1. Cu diffusing along the (112̄4)[11̄00] STGB of hcp Ru: PBEsol (remark: the same calculation in r2SCAN missed its lab check) segregation energy from its most stable site in bulk Ru (negative if bound) -0.58 eV